Calculated properties

| crystal | functional | result |
|---|---|---|
| rhombohedral Bi (0001)/trigonal SrMg₂As₂ (0001) | r²SCAN+rVV10 | shortest distance across 3.04 Å; interface dipole 0.0444 eV |
| tetragonal PaAs₂ (001)/cubic ScF₃ (100) | r²SCAN+rVV10 | shortest distance across 2.05 Å; interface dipole -1.07 eV |
| I4/mmm TiGa3(001) on F-43m ZnS(100) | r²SCAN+rVV10 | shortest distance across 2.60 Å; interface dipole 0.0378 eV |
| tetragonal CoPt (100)/cubic CoSb₃ (110) | r²SCAN+rVV10 | shortest distance across 2.52 Å |
| tetragonal TiAl (101)/hexagonal MoTe₂ (0001) | r²SCAN+rVV10 | shortest distance across 2.77 Å; interface dipole 0.199 eV |
| W (110) (Pm3̄n)/orthorhombic SiB₃ (010) | r²SCAN+rVV10 | shortest distance across 2.14 Å; interface dipole -0.627 eV |
| rhombohedral Ni₃Se₂ (101̄1)/tetragonal PdS (001) | r²SCAN+rVV10 | shortest distance across 2.13 Å; interface dipole -0.761 eV |
| orthorhombic AuSn₄ (001)/monoclinic PbTi₃O₇ (001) | r²SCAN+rVV10 | shortest distance across 2.12 Å; interface dipole 1.10 eV |
| tetragonal ZrAl₃ (001)/orthorhombic BeAl₂O₄ (010) | r²SCAN+rVV10 | shortest distance across 2.14 Å; interface dipole 0.764 eV |
| cubic Cu (100)/orthorhombic Ta₅B₆ (010) | r²SCAN+rVV10 | shortest distance across 2.01 Å |
| cubic Cr (100)/tetragonal Ag₂BaGeS₄ (001) | r²SCAN+rVV10 | shortest distance across 2.33 Å; interface dipole -1.42 eV |
| cubic Mo (110)/orthorhombic BaSi₂O₅ (100), coincidence cell 2 | r²SCAN+rVV10 | shortest distance across 2.30 Å; interface dipole 3.51 eV |